Relaxed structures from a DFT study of these cases:
- the reaction AlCl3* + CH3CN(g) → AlCl3(CH3CN)* at a top Al atom (originally bonded to 3 O) on bare α-Al2O3(0001)
- the reaction AlCl3(CH3CN)* + 3 H* (on O) → Al vacancy holding 3 H + AlCl3(CH3CN)(g) at a top Al atom (originally bonded to 3 O) on bare α-Al2O3(0001)
- the reaction Al* + 3 HCl(g) + CH3CN(g) → Al vacancy holding 3 H + AlCl3(CH3CN)(g) at a top Al atom (originally bonded to 3 O) on bare α-Al2O3(0001)
- the etch reaction 1/2 Al2O3(s) + 3 HCl(g) + CH3CN(g) → AlCl3(CH3CN)(g) + 1.5 H2O(g) of bulk Al2O3 (R-3c)
- a top Al atom (originally bonded to 3 O) carrying 3 Cl (the surface has 3 H on its O atoms) on bare α-Al2O3(0001)
- a top Al atom (originally bonded to 3 O) carrying 3 Cl and 1 CH3CN (the surface has 3 H on its O atoms) on bare α-Al2O3(0001)

They can include metastable forms and reference structures, such as a clean host or a free molecule. Learned potentials proposed many of the starting structures, and made any amorphous part.

A slab (56 Al, 2 C, 3 Cl, 6 H, 1 N and 84 O atoms), relaxed in r2SCAN+rVV10 with the first 35 atoms held:
152
Lattice="12.5758 0 0 -6.2879 10.891 0 0 0 27.5" pbc="T T F"
Al 0.001 0 6
Al 8.085 1.556 6
Al 3.594 3.112 6
Al -0.897 4.668 6
Al 7.187 6.224 6
Al 2.696 7.78 6
Al -1.796 9.335 6
O 11.002 0.59 6.137
O 1.299 1.069 6.137
O 3.871 1.453 6.137
O 6.511 2.146 6.137
O 9.383 2.625 6.137
O -0.621 3.009 6.137
O 2.019 3.702 6.137
O 4.892 4.181 6.137
O 7.464 4.565 6.137
O -2.472 5.258 6.137
O 0.401 5.737 6.137
O 2.972 6.121 6.137
O 5.612 6.814 6.137
O -4.091 7.293 6.137
O -1.519 7.677 6.137
O 1.121 8.369 6.137
O 3.994 8.848 6.137
O 6.565 9.233 6.137
O -3.37 9.925 6.137
O -0.498 10.404 6.137
O 2.074 10.789 6.137
Al 5.391 1.038 7.002
Al 0.899 2.594 7.002
Al 8.984 4.149 7.002
Al 4.492 5.705 7.002
Al 0.001 7.261 7.002
Al -4.491 8.817 7.002
Al 3.594 10.373 7.002
Al 2.699 0.514 7.284
Al 10.774 2.076 7.279
Al 6.289 3.63 7.287
Al 1.802 5.191 7.285
Al -2.694 6.744 7.283
Al 5.387 8.296 7.283
Al 0.898 9.854 7.285
O 4.268 0.071 8.287
O 6.793 0.563 8.282
O 9.597 0.931 8.271
O -0.211 1.61 8.282
O 2.304 2.113 8.293
O 5.099 2.484 8.285
O 7.879 3.178 8.272
O 10.406 3.669 8.294
O 0.609 4.04 8.278
O 3.371 4.711 8.311
O 5.885 5.224 8.284
O 8.709 5.609 8.275
O -1.112 6.291 8.274
O 1.399 6.782 8.273
O 4.198 7.151 8.276
O 6.972 7.854 8.276
O -3.092 8.351 8.278
O -0.288 8.711 8.272
O 2.477 9.394 8.279
O 4.99 9.889 8.278
O -4.789 10.286 8.297
Al 8.093 1.562 9.164
Al 3.61 3.09 9.21
Al -0.888 4.697 9.184
Al 7.19 6.239 9.164
Al 2.689 7.769 9.176
Al -1.793 9.339 9.17
Al 6.26 10.874 9.189
Al 0.897 2.589 9.486
Al 5.399 1.029 9.62
Al 9.012 4.152 9.609
Al 4.482 5.706 9.615
Al -0.001 7.268 9.588
Al -4.49 8.826 9.588
Al 3.573 10.361 9.581
O 7.485 4.811 10.411
O -0.689 10.284 10.446
O 8.362 0.111 10.467
O 11.159 0.464 10.467
O 1.108 1.048 10.544
O 3.919 1.68 10.544
O 6.682 2.074 10.457
O 9.191 2.516 10.458
O -0.555 3.173 10.519
O 2.123 3.537 10.534
O 4.707 4.027 10.502
O -2.259 5.13 10.476
O 0.217 5.648 10.467
O 2.959 6.325 10.463
O 5.795 6.706 10.453
O 8.3 7.214 10.478
O -1.518 7.882 10.47
O 1.287 8.258 10.477
O 3.803 8.751 10.471
O 6.577 9.458 10.495
O -3.213 9.828 10.483
Al 6.358 3.714 11.302
Al 2.728 0.514 11.531
Al 10.725 2.058 11.461
Al 1.806 5.199 11.516
Al -2.695 6.733 11.473
Al 5.374 8.272 11.479
Al 0.879 9.871 11.461
Al -1.802 9.333 11.741
Al 8.057 1.573 11.751
Al -0.91 4.707 11.783
Al 7.171 6.192 11.76
Al 2.694 7.775 11.753
Al 6.255 10.887 11.796
Al 3.634 3.073 11.861
Al 0.88 2.601 12.083
O 7.617 3.125 12.513
O 6 5.065 12.543
O 6.917 0.472 12.559
O 9.57 1.148 12.637
O -0.424 1.559 12.583
O 2.421 1.999 12.612
O 10.483 3.583 12.578
O 0.613 4.234 12.591
O 3.235 4.641 12.586
O 8.71 5.798 12.585
O -1.293 6.218 12.636
O 1.575 6.679 12.642
O 4.21 7.351 12.594
O 6.775 7.718 12.626
O -2.923 8.22 12.609
O -0.287 8.937 12.629
O 2.273 9.305 12.612
O 5.14 9.777 12.639
O -2.194 10.842 12.612
H 8.959 4.87 12.701
Al -4.501 8.793 12.732
O -4.79 10.461 12.656
Al 0.005 7.283 12.795
Al 3.563 10.375 12.767
O 4.993 2.592 13.149
Al 4.483 5.734 13.053
Al 5.404 0.82 13.267
H 7.557 3.316 13.455
H 10.667 3.297 13.475
H 1.199 0.734 14.587
Al 5.102 3.19 14.83
H 0.325 2.212 15.008
C 1.101 1.522 15.344
Cl 4.507 5.404 15.263
Cl 5.493 0.666 15.444
C 2.355 2.196 15.426
N 3.388 2.692 15.525
Cl 7.066 3.492 15.629
H 0.844 1.105 16.319

A molecule (1 Al, 2 C, 3 Cl, 3 H and 1 N atoms), relaxed in r2SCAN+rVV10:
10
pbc="F F F"
Al -0.348 0.82 2.125
Cl -2.45 0.817 2.252
Cl 0.65 -0.608 3.308
Cl 0.565 2.714 1.999
N -0.055 0.118 0.318
C 0.119 -0.288 -0.738
C 0.338 -0.797 -2.063
H -0.53 -0.579 -2.686
H 0.491 -1.875 -2.02
H 1.22 -0.323 -2.495
